Relaxed structures from a DFT study of the gas-phase silylation Cu(iPr-amd) + Si2Cl6 → Cu(SiCl3) + SiCl3N(C(CH3)(NCH(CH3)2))(CH(CH3)2); iPr-amd: N,N'-diisopropylacetamidinate

They can include metastable forms and fragments. Learned potentials proposed many of the starting structures.

A free molecule (8 C, 3 Cl, 17 H, 2 N and 1 Si atoms, singlet), relaxed in ωB97X-D3(BJ):
31
pbc="F F F"
C 0.26 -1.458 -1.168
H 1.082 -2.095 -0.822
H -0.648 -2.064 -1.277
H 0.519 -1.055 -2.159
C 0.031 -0.326 -0.219
N 0.828 0.079 0.724
C 2.187 -0.387 0.988
H 2.193 -1.486 0.878
C 2.58 -0.057 2.425
H 3.603 -0.413 2.621
H 2.553 1.03 2.593
H 1.897 -0.531 3.143
C 3.169 0.21 -0.024
H 3.184 1.306 0.061
H 2.887 -0.05 -1.057
H 4.186 -0.172 0.159
N -1.041 0.506 -0.2
C -2.322 0.379 -0.895
H -2.835 1.323 -0.67
C -3.167 -0.754 -0.31
H -2.706 -1.741 -0.48
H -3.291 -0.616 0.775
H -4.166 -0.768 -0.773
C -2.174 0.297 -2.415
H -3.157 0.442 -2.888
H -1.501 1.087 -2.783
H -1.792 -0.678 -2.755
Si -0.47 1.485 1.191
Cl -0.732 0.732 3.099
Cl -2.123 2.811 1.24
Cl 0.967 2.964 0.998

The products' complex (8 C, 6 Cl, 1 Cu, 17 H, 2 N and 2 Si atoms, singlet), relaxed in ωB97X-D3(BJ):
36
pbc="F F F"
Cu 2.744 -0.884 1.483
C -0.995 0.127 -1.821
H -1.448 -0.795 -2.206
H -0.054 0.304 -2.362
H -1.674 0.97 -1.996
C -0.683 -0.01 -0.372
N -0.991 0.826 0.585
C -1.593 2.154 0.449
H -2.385 2.072 -0.315
C -0.561 3.181 -0.021
H -0.112 2.888 -0.981
H 0.253 3.278 0.712
H -1.04 4.164 -0.147
C -2.252 2.551 1.767
H -2.736 3.533 1.657
H -3.012 1.817 2.069
H -1.505 2.627 2.571
N 0.009 -1.018 0.218
C 0.31 -2.355 -0.311
H 1.013 -2.778 0.419
C 1.028 -2.333 -1.66
H 0.348 -2.122 -2.498
H 1.841 -1.595 -1.67
H 1.472 -3.322 -1.845
C -0.945 -3.229 -0.311
H -1.388 -3.274 0.696
H -1.706 -2.836 -1.004
H -0.698 -4.254 -0.628
Cl 5.309 1.526 0.367
Si 3.851 0.151 -0.159
Cl 4.763 -1.008 -1.628
Cl 2.499 1.32 -1.285
Si -0.128 -0.283 1.842
Cl 1.17 -1.854 2.791
Cl 1.06 1.219 2.614
Cl -1.763 -0.759 2.979

The reactants' complex (8 C, 6 Cl, 1 Cu, 17 H, 2 N and 2 Si atoms, singlet), relaxed in ωB97X-D3(BJ):
36
pbc="F F F"
Cu 0.041 2.141 0.549
C -0.159 -2.047 0.713
H -0.087 -2.263 1.784
H 0.653 -2.567 0.186
H -1.113 -2.443 0.343
C -0.05 -0.577 0.416
N -0.016 -0.143 -0.906
C -0.912 -0.705 -1.944
H -0.756 -0.05 -2.811
C -2.376 -0.552 -1.54
H -3.034 -0.867 -2.365
H -2.601 0.499 -1.302
H -2.628 -1.165 -0.659
C -0.552 -2.117 -2.421
H 0.536 -2.216 -2.555
H -1.031 -2.302 -3.395
H -0.894 -2.904 -1.734
N 0.066 0.343 1.31
C 0.292 0.086 2.737
H -0.3 -0.787 3.058
C 1.777 -0.185 2.973
H 2.112 -1.078 2.424
H 2.378 0.664 2.611
H 1.98 -0.331 4.045
C -0.198 1.302 3.518
H -1.262 1.499 3.316
H -0.071 1.15 4.6
H 0.382 2.197 3.234
Cl 2.383 2.311 -0.345
Si 1.409 0.747 -1.505
Cl 1.97 0.335 -3.481
Cl 2.82 -0.668 -0.687
Si 0.162 2.612 -2.392
Cl 1.33 4.06 -3.239
Cl -1.386 2.331 -3.724
Cl -0.865 3.688 -0.814
